gaseous RhO3⁻, triplet, anion of: rhodium trioxide by B2GP-PLYP-D3(BJ)//ωB97X-D3(BJ) (remark: the singlet is spin-contaminated, so the true gap is probably about twice this) → singlet–triplet electronic energy gap (E<sub>S</sub> − E<sub>T</sub>) 0.61 eV
gaseous MoOI2, name: diiodooxomolybdenum by PBE0-D3(BJ)//ωB97X-D3(BJ) (remark: the singlet is spin-contaminated, so the true gap is probably about twice this) → singlet–triplet electronic energy gap (E<sub>S</sub> − E<sub>T</sub>) 0.29 eV
gaseous Mo(NtBu)Br⁺, triplet, cation of: bromo(tert-butylimido)molybdenum by ωB97M-V//ωB97X-D3(BJ) (remark: the singlet is spin-contaminated, so the true gap is probably about twice this) → singlet–triplet electronic energy gap (E<sub>S</sub> − E<sub>T</sub>) 0.36 eV
gaseous CuF2⁺, triplet, cation of: copper difluoride by PBE0-D3(BJ)//ωB97X-D3(BJ) (remark: the singlet is spin-contaminated, so the true gap is probably about twice this; a ground state's spin is unsure) → singlet–triplet electronic energy gap (E<sub>S</sub> − E<sub>T</sub>) 0.30 eV
gaseous RhFCl⁻, triplet, anion of: chlorofluororhodium by PBE0-D3(BJ)//ωB97X-D3(BJ) (remark: the singlet is spin-contaminated, so the true gap is probably about twice this) → singlet–triplet electronic energy gap (E<sub>S</sub> − E<sub>T</sub>) 0.42 eV
gaseous Ir(OH), name: hydroxoiridium by B2GP-PLYP-D3(BJ)//ωB97X-D3(BJ) (remark: the singlet is spin-contaminated, so the true gap is probably about twice this) → singlet–triplet electronic energy gap (E<sub>S</sub> − E<sub>T</sub>) 0.33 eV
gaseous MoO2, name: molybdenum dioxide by r²SCAN-D4//ωB97X-D3(BJ) (remark: the singlet is spin-contaminated, so the true gap is probably about twice this) → singlet–triplet electronic energy gap (E<sub>S</sub> − E<sub>T</sub>) 0.20 eV
gaseous Re(OH)3, name: trihydroxorhenium by ωB97M-V//ωB97X-D3(BJ) (remark: the singlet is spin-contaminated, so the true gap is probably about twice this) → singlet–triplet electronic energy gap (E<sub>S</sub> − E<sub>T</sub>) 0.40 eV
gaseous IrF4⁻, triplet, anion of: iridium tetrafluoride by ωB97M-V//ωB97X-D3(BJ) (remark: the singlet is spin-contaminated, so the true gap is probably about twice this) → singlet–triplet electronic energy gap (E<sub>S</sub> − E<sub>T</sub>) 0.37 eV
gaseous MoOClI, name: chloroiodooxomolybdenum by ωB97M-V//ωB97X-D3(BJ) (remark: the singlet is spin-contaminated, so the true gap is probably about twice this) → singlet–triplet electronic energy gap (E<sub>S</sub> − E<sub>T</sub>) 0.28 eV
gaseous TaF, name: tantalum monofluoride by B2GP-PLYP-D3(BJ)//ωB97X-D3(BJ) (remark: the singlet is spin-contaminated, so the true gap is probably about twice this; spin-contaminated) → singlet–triplet electronic energy gap (E<sub>S</sub> − E<sub>T</sub>) 0.30 eV
gaseous Ta(NH2), name: amidotantalum by PBE0-D3(BJ)//ωB97X-D3(BJ) (remark: the singlet is spin-contaminated, so the true gap is probably about twice this) → singlet–triplet electronic energy gap (E<sub>S</sub> − E<sub>T</sub>) 0.33 eV
gaseous Sn(OEt)⁻, triplet, anion of: ethoxotin by B2GP-PLYP-D3(BJ)//ωB97X-D3(BJ) (remark: the singlet is spin-contaminated, so the true gap is probably about twice this) → singlet–triplet electronic energy gap (E<sub>S</sub> − E<sub>T</sub>) 0.22 eV
gaseous TeH⁺, triplet, cation of: tellurium monohydride by r²SCAN-D4//ωB97X-D3(BJ) (remark: the singlet is spin-contaminated, so the true gap is probably about twice this) → singlet–triplet electronic energy gap (E<sub>S</sub> − E<sub>T</sub>) 0.37 eV
gaseous WMe5⁻, triplet, anion of: pentamethyltungsten by ωB97M-V//ωB97X-D3(BJ) (remark: the singlet is spin-contaminated, so the true gap is probably about twice this) → singlet–triplet electronic energy gap (E<sub>S</sub> − E<sub>T</sub>) 0.37 eV
gaseous Sc(MeCp), name: (methylcyclopentadienyl)scandium by B2GP-PLYP-D3(BJ)//ωB97X-D3(BJ) (remark: the singlet is spin-contaminated, so the true gap is probably about twice this) → singlet–triplet electronic energy gap (E<sub>S</sub> − E<sub>T</sub>) 0.14 eV
gaseous Ru(iPrCp)⁻, triplet, anion of: (isopropylcyclopentadienyl)ruthenium by PBE0-D3(BJ)//ωB97X-D3(BJ) (remark: the singlet is spin-contaminated, so the true gap is probably about twice this; a ground state's spin is unsure) → singlet–triplet electronic energy gap (E<sub>S</sub> − E<sub>T</sub>) 0.23 eV
gaseous TaHF⁻, triplet, anion of: fluorohydridotantalum by r²SCAN-D4//ωB97X-D3(BJ) (remark: the singlet is spin-contaminated, so the true gap is probably about twice this) → singlet–triplet electronic energy gap (E<sub>S</sub> − E<sub>T</sub>) -0.01 eV
gaseous RuHCl2⁻, triplet, anion of: dichlorohydridoruthenium by PBE0-D3(BJ)//ωB97X-D3(BJ) (remark: the singlet is spin-contaminated, so the true gap is probably about twice this) → singlet–triplet electronic energy gap (E<sub>S</sub> − E<sub>T</sub>) 0.33 eV
gaseous IrCl(NH2)⁻, triplet, anion of: amidochloroiridium by PBE0-D3(BJ)//ωB97X-D3(BJ) (remark: the singlet is spin-contaminated, so the true gap may differ much) → singlet–triplet electronic energy gap (E<sub>S</sub> − E<sub>T</sub>) 0.17 eV
gaseous WCl5(NCMe)⁻, triplet, anion of: (acetonitrile)pentachlorotungsten by PBE0-D3(BJ)//ωB97X-D3(BJ) (remark: the singlet is spin-contaminated, so the true gap is probably about twice this) → singlet–triplet electronic energy gap (E<sub>S</sub> − E<sub>T</sub>) 0.29 eV
gaseous Ti(SH)⁺, triplet, cation of: (sulfanyl)titanium by ωB97M-V//ωB97X-D3(BJ) (remark: the singlet is spin-contaminated, so the true gap is probably about twice this) → singlet–triplet electronic energy gap (E<sub>S</sub> − E<sub>T</sub>) 0.44 eV
gaseous TiCl⁺, triplet, cation of: titanium monochloride by PBE0-D3(BJ)//ωB97X-D3(BJ) (remark: the singlet is spin-contaminated, so the true gap is probably about twice this) → singlet–triplet electronic energy gap (E<sub>S</sub> − E<sub>T</sub>) 0.45 eV
gaseous Ti(NH3), name: amminetitanium by PBE0-D3(BJ)//ωB97X-D3(BJ) (remark: the singlet is spin-contaminated, so the true gap is probably about twice this) → singlet–triplet electronic energy gap (E<sub>S</sub> − E<sub>T</sub>) 0.47 eV
gaseous Zr(NMe2)⁻, triplet, anion of: (dimethylamido)zirconium by PBE0-D3(BJ)//ωB97X-D3(BJ) (remark: the singlet is spin-contaminated, so the true gap is probably about twice this) → singlet–triplet electronic energy gap (E<sub>S</sub> − E<sub>T</sub>) 0.21 eV
gaseous TaMeCl⁻, triplet, anion of: chloro(methyl)tantalum by PBE0-D3(BJ)//ωB97X-D3(BJ) (remark: the singlet is spin-contaminated, so the true gap is probably about twice this; a ground state's spin is unsure) → singlet–triplet electronic energy gap (E<sub>S</sub> − E<sub>T</sub>) 0.22 eV
gaseous TaF(NH2)⁻, triplet, anion of: amidofluorotantalum by B2GP-PLYP-D3(BJ)//ωB97X-D3(BJ) (remark: the singlet is spin-contaminated, so the true gap is probably about twice this; a ground state's spin is unsure) → singlet–triplet electronic energy gap (E<sub>S</sub> − E<sub>T</sub>) 0.20 eV
gaseous FeF(CO)2⁻, triplet, anion of: dicarbonylfluoroiron by B2GP-PLYP-D3(BJ)//ωB97X-D3(BJ) (remark: the singlet is spin-contaminated, so the true gap may differ much) → singlet–triplet electronic energy gap (E<sub>S</sub> − E<sub>T</sub>) 0.66 eV
gaseous Ta(OEt), name: ethoxotantalum by PBE0-D3(BJ)//ωB97X-D3(BJ) (remark: the singlet is spin-contaminated, so the true gap is probably about twice this) → singlet–triplet electronic energy gap (E<sub>S</sub> − E<sub>T</sub>) 0.32 eV
gaseous MoCp(NH2), name: amido(cyclopentadienyl)molybdenum by PBE0-D3(BJ)//ωB97X-D3(BJ) (remark: the singlet is spin-contaminated, so the true gap is probably about twice this) → singlet–triplet electronic energy gap (E<sub>S</sub> − E<sub>T</sub>) 0.24 eV
gaseous Nb(NtBu)H2⁺, triplet, rearranged, cation of: (tert-butylimido)dihydridoniobium by ωB97M-V//ωB97X-D3(BJ) (remark: a ground state's spin is unsure) → singlet–triplet electronic energy gap (E<sub>S</sub> − E<sub>T</sub>) 0.20 eV
gaseous PtO, name: platinum monoxide by r²SCAN-D4//ωB97X-D3(BJ) (remark: the singlet is spin-contaminated, so the true gap is probably about twice this) → singlet–triplet electronic energy gap (E<sub>S</sub> − E<sub>T</sub>) 0.31 eV